Computed values

| formula | system | theory | remark | result |
|---|---|---|---|---|
| β-Ga₂O₃ (C2/m) with substitutional W_Ga at a concentration of 1.6×10²¹ cm⁻³ (4.17% of Ga sites) | periodic array of neutral dopants, site beside 6 O, at the undoped r2SCAN lattice, lowest competing form, site symmetry m | r2SCAN | not checked against measurements | energy relative to the preferred form with site symmetry m 1.09 eV; mean nearest-neighbour distance of tungsten 2.045 Å; shortest W nearest-neighbor distance 1.937 Å; longest W nearest-neighbor bond length 2.138 Å; W off-center displacement 0.02 Å |
| bulk ZnO (P63mc) in which phosphorus occupies 2.78% of the zinc positions (impurity density 1.2×10²¹ cm⁻³) | periodic array of neutral dopants, at the undoped r2SCAN lattice, lowest competing form, site symmetry 3m | r2SCAN | not checked against measurements | energy relative to the preferred form with site symmetry m 0.15 eV; mean nearest-neighbour distance of phosphorus 1.567 Å; shortest P nearest-neighbor distance 1.567 Å; longest P nearest-neighbor bond length 1.568 Å; P off-center displacement 0.01 Å |